Relaxed structures from a DFT study of the aqueous cleavage of the Si-N bond of SiF3-NHSiH3 (a cluster model of silicon nitride) by acid hydrolysis with H3O⁺; 4 further explicit waters

They can include metastable forms and fragments. Learned potentials proposed many of the starting structures.

The reactants' complex (3 F, 15 H, 1 N, 5 O and 2 Si atoms, charge +1, singlet), relaxed in B3LYP-D4 in a continuum of water:
26
pbc="F F F"
F -2.56 0.971 2.31
Si -1.529 0.776 1.113
F -2.157 1.488 -0.169
F -0.284 1.701 1.496
N -1.185 -0.827 0.852
Si -1.297 -2.218 1.903
O 1.345 2.335 -1.228
O 2.178 0.013 -0.594
O 0.174 -1.131 -1.743
O -0.699 1.263 -2.749
O 2.273 -0.372 1.962
H 0.285 -1.868 -2.363
H -2.117 -3.273 1.263
H -1.923 -1.774 3.168
H 0.055 -2.765 2.174
H 0.574 2.074 -1.789
H 0.966 2.814 -0.474
H -0.755 -1.026 -0.067
H 2.175 -0.148 0.414
H 1.893 0.99 -0.78
H 2.007 -1.271 2.216
H -0.184 -0.369 -2.26
H -0.764 1.483 -3.692
H -1.571 1.47 -2.374
H 1.443 -0.55 -1.024
H 1.656 0.212 2.433

The products' complex (3 F, 15 H, 1 N, 5 O and 2 Si atoms, charge +1, singlet), relaxed in B3LYP-D4 in a continuum of water:
26
pbc="F F F"
F 0.712 -0.112 1.186
Si -0.323 -1.182 2.027
F 0.625 -1.027 3.35
F -1.345 -2.237 2.877
N 0.682 -1.234 -1.602
Si 2.307 -0.4 -1.447
O 0.752 2.645 0.911
O -1.578 -0.084 1.807
O -1.584 1.886 0.184
O 0.04 -2.34 0.88
O -1.292 0.801 -2.177
H 0.4 -1.702 -0.705
H 3.073 -1.157 -0.442
H 2.915 -0.492 -2.789
H 2.036 0.993 -1.064
H -0.075 -0.558 -1.848
H 0.759 3.171 1.726
H -0.686 2.32 0.427
H -2.433 -0.349 2.178
H 0.989 1.735 1.183
H -1.648 1.085 0.825
H -1.492 1.504 -0.751
H -0.422 -3.186 0.977
H 0.678 -1.96 -2.33
H -0.961 1.422 -2.848
H -2.128 0.46 -2.536

An intermediate (3 F, 15 H, 1 N, 5 O and 2 Si atoms, charge +1, singlet), relaxed in B3LYP-D4 in a continuum of water:
26
pbc="F F F"
F -1.178 -0.776 -1.486
Si 0.385 -0.35 -1.115
F 0.978 -0.866 -2.584
F 1.913 0.067 -0.575
N 0.107 1.416 -1.836
Si 1.33 2.708 -1.46
O 1.257 0.651 2.552
O -1.237 -3.021 1.006
O -2.534 -0.626 1.45
O 0.619 -2.027 -0.397
O -0.248 0.282 0.481
H -0.821 1.737 -1.533
H 2.591 2.33 -2.121
H 0.79 3.96 -2.034
H 1.442 2.81 0.005
H 1.842 1.418 2.436
H 0.021 1.323 -2.857
H 1.856 -0.094 2.724
H -1.829 -2.259 1.21
H -1.781 -3.654 0.512
H -3.338 -0.42 0.946
H -2.722 -0.356 2.364
H -0.144 -2.457 0.166
H 1.462 -2.186 0.059
H -1.14 -0.023 0.821
H 0.38 0.413 1.268

An intermediate (3 F, 15 H, 1 N, 5 O and 2 Si atoms, charge +1, singlet), relaxed in B3LYP-D4 in a continuum of water:
26
pbc="F F F"
F -1.516 -0.777 -2.213
Si 0.012 -0.159 -1.892
F 0.457 -0.398 -3.442
F 1.594 0.265 -1.492
N -0.616 1.343 -1.29
Si 0.343 2.792 -1.029
O 2.063 -1.492 1.001
O -1.906 -2.066 0.668
O 0.704 0.394 2.509
O 0.203 -1.502 -0.774
O -1.453 0.51 1.264
H -1.2 0.853 0.349
H 1.201 3.13 -2.19
H -0.621 3.897 -0.805
H 1.192 2.636 0.173
H 2.178 -2.349 1.446
H -1.574 1.535 -1.594
H 2.947 -1.244 0.682
H -1.768 -2.706 1.386
H -2.742 -2.32 0.242
H 1.272 -0.248 2.019
H -0.543 0.473 1.817
H -0.622 -1.857 -0.31
H 0.985 -1.515 -0.114
H 1.166 1.246 2.455
H -1.755 -0.437 1.136

An intermediate (3 F, 15 H, 1 N, 5 O and 2 Si atoms, charge +1, singlet), relaxed in B3LYP-D4 in a continuum of water:
26
pbc="F F F"
F -1.543 1.033 2.095
Si -1.808 -0.03 0.889
F -2.144 -1.25 1.974
F -3.316 -0.1 0.271
N -1.493 1.459 -0.344
Si -1.941 1.261 -2.093
O 1.682 -0.094 -0.861
O 0.653 -3.014 1.192
O 1.401 2.385 -0.18
O 3.035 -1.711 0.552
O -0.563 -0.838 0.169
H -2.015 2.264 0.028
H -1.683 -0.14 -2.471
H -1.092 2.189 -2.867
H -3.368 1.612 -2.209
H 1.732 0.884 -0.595
H -0.503 1.753 -0.263
H 2.334 -0.66 -0.289
H 0.476 -3.209 2.127
H 0.507 -3.855 0.728
H 1.693 3.072 -0.801
H 1.74 2.658 0.688
H 2.273 -2.247 0.879
H 3.45 -1.338 1.347
H -0.267 -1.695 0.578
H 0.762 -0.386 -0.542
